First-principles data

* 20-µm-thick wurtzite BP drift layer doped at 7×10¹⁵ cm⁻³: VASP (PBE) (remark: an upper limit) log10 of the tunneling current density at breakdown -20 A/cm²